First-principles data

compound & space group & system & method & remark & electronic density of states near the Fermi level (within about 0.2 eV) [states/eV per atom] \\
\hline
Pd$_{7}$Cu$_{5}$ & #12 & (100)-oriented surface, 3.6 Å thin film & GGA-PBEsol & doubtful & 1.315 \\
Cu$_{3}$Si & #194 & (0001)-oriented surface, 6.1 Å thin film & r²SCAN & doubtful & 0.336 \\